Calculated properties

At the MACE-MPA-0 (machine-learned potential) level, WTiSiC3 in P3m1 shows a lowest zone-center optical phonon frequency (negative if imaginary) of 82.49 cm-1. At the DFT (PBEsol) level, wurtzite zinc monosulfide in P63mc (uniaxial [1-100] strain of -3%) shows a calculated minimum direct energy gap of 2.068 eV. When unstrained ZnS (2H, P63mc) is measured, the band gap is 3.91 eV (2 K, gap at Gamma). At the PET-OMAD-S (machine-learned potential) level, La2LiZnSi2 in P-6m2 shows a lowest zone-center optical phonon frequency (negative if imaginary) of 45.93 cm-1. According to DSH, cubic potassium tetrahydridoborate in F-43m has a calculated E_g of 9.96 eV. According to PET-MAD-S 1.6 (machine-learned potential), NaLiMg2I6 in Cm has an arithmetic mean of the Voigt and Reuss shear moduli of 6.68 GPa, a Hill-averaged Young's modulus of 17.15 GPa, a ν_H of 0.282, a polycrystalline longitudinal sound velocity of 2.425 km/s, a transverse acoustic velocity v_T in polycrystalline form of 1.335 km/s and a Debye temperature from elastic constants of 132.7 K. According to DFT (PBEsol), Rb2K2HgP2 in R-3m has a lowest zone-center optical phonon frequency (negative if imaginary) of 42.25 cm-1. At the DFT (PBEsol) level, Sc2RuIn in P4/mmm (at 1.5 GPa) (remark: without LO-TO splitting) shows a top zone-centre optical mode of 301 cm-1. At the WC level, ScAsO4 in P21/c shows a m_e* of 0.50 m0.